First-principles data

[optB88-vdW//rev-vdW-DF2] the reaction Ru(Me-amd)2(CO)* → Ru(Me-amd)(CO)* + Me-amd* on Ru(10-15), Me-amd: N,N'-dimethylacetamidinate (remark: the same calculation in rev-vdW-DF2 missed its lab check; the barrier may be too low, as DFT didn't follow the whole path): forward activation barrier from the adsorbed reactant = 0.01 eV
[LAK on r2SCAN geometries] InGaZnO4 (amorphous, low density, 4.75 g/cm³), Ga atom (bonded to 4 O at 1.80 to 1.89 Å) (the higher in coupling of 2 such), defect-free, melt-quenched sample 8 (remark: such values missed their lab check; a learned potential made the glass): ⁷¹Ga QCC (C_Q) = 20.9 MHz
[PBEsol on r2SCAN+rVV10 geometries] free-standing ZrO2 slab (parent phase: monoclinic P21/c, orientation: (-111), cation layers: 5), 2 F in place of one O, substitution density 1 per 44 Å² on each surface (remark: not checked against measurements): surface formation energy (mean of both faces, relative to the crystal and free HF and H2O at 0 K) = 0.29 J/m2, energy measured from bulk monoclinic (P21/c) and reservoirs of free HF and H2O at 0 K = 81.2 meV per cation, E_sub per substitution of 2 F for one O on the pristine slab, using HF and producing H2O (negative when energetically favoured) = -2.185 eV, absolute difference in E_vac between the top and bottom surfaces = 0.00 eV
[r2SCAN-D4//ωB97X-D3(BJ)] gaseous RhCp(N2), name: (cyclopentadienyl)(dinitrogen)rhodium (remark: not checked against measurements): VDE (anion) = 1.41 eV
[transition-state theory on HSE06-D3(BJ)//r2SCAN+rVV10] amorphous Al2O3 surface with an OH density of 7.2 nm⁻², reaction O-H* + Hf(NMe2)4 → O-Hf(NMe2)3* + HNMe2 (Hf(NMe2)4 = tetrakis(dimethylamido)hafnium) at a full inhibitor layer of bis(dimethylamino)dimethylsilane (bound by SiMe2(NMe2)2 + H* → SiC4H12N* + C2H7N; 1.8 per nm²), less one molecule per cell,, 10 Pa gas pressure, 1.11 nm² cell (remark: not checked against measurements; one patch of a glass that a learned potential made; other bonds change too; the slab has a lower form; with estimated vibrations): base-10 logarithm of the reverse rate coefficient in s⁻¹ at 250 °C = -3.3, Arrhenius activation energy for desorption of the gaseous product at 250 °C = 1.40 eV, log10 of the desorption rate constant of the gaseous product in s⁻¹ at 250 °C = 3.3
[scalar-relativistic ωB97M-V] isolated neutral P–Ba atom pair, spin treatment: unrestricted, state: lowest found (remark: unlike r2SCAN's): net unpaired electron count at an internuclear distance of 0.25 Å = 5, net unpaired electron count at an internuclear distance of 1 Å = 1
[hybrid DFT (HSE06)] (103) twin interface in monoclinic HfO2 (remark: from thin grains and few k-points, so it can be tenths of an eV off; the two grains' band edges are offset, which narrows the gap; a lower structure may exist; may depend on the cell's size): calculated Eg = 5.70 eV, highest occupied level vs. bulk VBM = 0.12 eV, lowest unoccupied level relative to the bulk CBM = 0.14 eV
[scalar-relativistic LDA] isolated neutral Zr–Lu atom pair, lowest potential curve found, separated-atom asymptote set to zero (remark: not checked against measurements): energy relative to the separated atoms at R = 0.8 Å = 567.1 eV, energy relative to the separated atoms at R = 0.9 Å = 343.1 eV, energy relative to the separated atoms at R = 1 Å = 209.8 eV, energy relative to the separated atoms at R = 1.1 Å = 130.1 eV, energy relative to the separated atoms at R = 1.2 Å = 81.67 eV, energy relative to the separated atoms at R = 1.3 Å = 51.31 eV
[DFT (PBEsol)] GaN:Sc (8.33 cat%), layered hexagonal structure with the layers fixed flat, epitaxially strained to the (0001) plane of the wurtzite phase at -2% biaxial strain, single Ga44Sc4N48 SQS (remark: not checked against measurements): unit-cell edge length a = 3.146 Å, c = 5.542 Å
[dielectric-dependent range-separated hybrid r2SCAN] free-standing puckered SnS ML with N at one S site: most stable charge state for EF at midgap = -1 e, stable charge state, max. = 1 e, lower end of the range of stable charges = -1 e
[ωB97M-V/C-PCM//B3LYP-D4] process SiF2(SiH3)2 + S(O)2(OH)(OOH) → SiF2(SiH3)(OSiH3) + H2SO4 in the aqueous phase, solutes in molecular (undissociated) form, 1 M in pure water, implicit solvation only (remark: checked against only a few measurements): ΔG_rxn at 25 °C = -573.6 kJ mol⁻¹
[CCSD(T)//ωB97X-D3(BJ)] gas-phase electron-impact dissociative ionization SOBr + e⁻ → Br⁺ + SO + 2e⁻ (remark: not checked against measurements): thermodynamic threshold energy at 0 K = 13.39 eV
[ωB97M-V//ωB97X-D3(BJ)] gaseous ZrCl(NH2)2, name: diamidochlorozirconium: Zr 4d component of the MO emptied upon vertical ionization = 66 %, Zr 5s component of the MO emptied upon vertical ionization = 29 %, root-mean-square radius of the orbital emptied on vertical ionisation = 1.6 Å
[rev-vdW-DF2] Ti(N(CH3)2)Cp(NH) adsorbed on N/Ti-terminated TiN(100): minimum bond length from adsorbed-species titanium to surface nitrogen = 2.03 Å, shortest Ti_ads–Ti_surf distance = 2.83 Å, minimum bond length from adsorbed-species nitrogen to surface titanium = 2.01 Å, maximum Ti-N bond length within the adsorbate = 2.11 Å, maximum C-N bond length within the adsorbate = 1.47 Å, maximum Ti-C bond length within the adsorbate = 2.43 Å
[rev-vdW-DF2] CH3 adsorbed on the Cu-precovered Al-terminated θ-CuAl2(001) surface (21.9 Cu atoms/nm²), A = 1.46 nm² (remark: this method missed its lab check on clean surfaces; the surface itself rearranges; the layer rearranges into a lower form than its reference; the layer has a lower arrangement that the search missed; the layer is metastable): adsorption energy (negative values indicate binding) = -1.55 eV, change in adsorption energy relative to the clean surface (positive = weaker binding) = 0.72 eV
[RPBE] pseudomorphic niobium on rhodium (100) (remark: the same calculation in r2SCAN+rVV10 missed its lab check on wetting): formation energy per atom of monolayer 1 relative to the unstrained bulk metal (negative = wetting) = -0.12 eV, incremental formation energy per atom of layer 2 vs. unstrained bulk metal = -0.13 eV, incremental formation energy per atom of layer 3 vs. unstrained bulk metal = 0.21 eV, energy per unit area to cover the bare substrate with one monolayer taken from the bulk metal = -0.27 J/m2, first-layer binding energy per atom with respect to isolated gas-phase atoms (positive if bound) = 6.51 eV, burial energy per atom of the first monolayer, below the substrate's top layer = -0.95 eV
[harmonic transition-state theory on optB88-vdW//rev-vdW-DF2] Al(N(CH3)2)3F* → Al(N(CH3)2)2F* + N(CH3)2* on the Al-terminated Al3Ta(110) surface (remark: the same calculation in rev-vdW-DF2 missed its lab check on barriers; the barrier may be too low, as DFT didn't follow the whole path): log10 of the forward rate constant in s⁻¹ at 200 °C = 10.1, log10 of the forward rate constant in s⁻¹ at 300 °C = 10.6, log10 of the forward rate constant in s⁻¹ at 400 °C = 11.0, log10 of the reverse reaction rate per site in s⁻¹ at unit coverages and 300 °C = 2.2
[PBEsol at r2SCAN's lattice] hexagonal GaN, complex formed by fluorine at the nitrogen position and hydrogen at an interstitial site, charge +1, C1 symmetry, local vibrational mode: the highest of 4: harmonic wavenumber for a supercell of 72 lattice sites with single-k-point sampling = 1846 1/cm
[HSE06 on r2SCAN geometries] amorphous In-Ga-Zn oxide (In:Ga:Zn = 4:1:1), O atom (bonded to 4 In at 2.12 to 2.40 Å), defect-free, quenched sample 3 (remark: such values missed their lab check; a learned potential made the glass): NQCC C_Q for ¹⁷O = 1.07 MHz
[r2SCAN on r2SCAN+rVV10 geometries] β-Si3N4(0001) with 6.0 NH2 and 6.0 NH per nm², adsorbed product of the step N-HfCl3* + NH3 → N-HfCl2(NH2)* + HCl (earlier: HfCl4 binds at N-H and loses Cl as HCl), coverage 0.67 per nm² (remark: the product may have lower forms): ΔVL on adsorption with respect to the adsorbate-free substrate = 1.36 eV
[rev-vdW-DF2//r2SCAN+rVV10] bare Cu(111) slab, reaction [CHO2]* + HfCl4 → Cl* + [CHO2]HfCl3* at a full inhibitor layer of HCOOH (bound by HCOOH → CHO2* + ½ H2; 6.7 per nm²), supercell area of 1.48 nm² (remark: not checked against measurements): apparent activation energy relative to the separated reactants = -1.43 eV, activation barrier from the adsorbed state = 0.03 eV, reaction energy with the products still adsorbed, referenced to the separated reactants = -1.89 eV
[scalar-relativistic PBE0] isolated neutral Re–Pt atom pair, lowest potential curve found, separated-atom asymptote set to zero (remark: not checked against measurements): energy relative to the separated atoms at R = 1 Å = 303.8 eV
[r2SCAN+rVV10] I adsorbed on clean NiAl(110), coverage 4.3 nm⁻², cell area 0.92 nm² (remark: from a provisional projection): mean I-Ni ICOHP (added I bonded to 1 Al and 2 Ni) = -0.98 eV, mean I-Ni bond order ICOBI (added I bonded to 1 Al and 2 Ni) = 0.19, mean I-Al ICOHP (added I bonded to 1 Al and 2 Ni) = -2.62 eV, mean I-Al bond order ICOBI (added I bonded to 1 Al and 2 Ni) = 0.43
[B2GP-PLYP-D3(BJ)//ωB97X-D3(BJ)] gas-phase dissociative electron attachment e⁻ + Ge(OMe)4 → Ge(OMe)3 + OCH3⁻ (remark: not checked against measurements): thermodynamic threshold energy at 0 K = 2.42 eV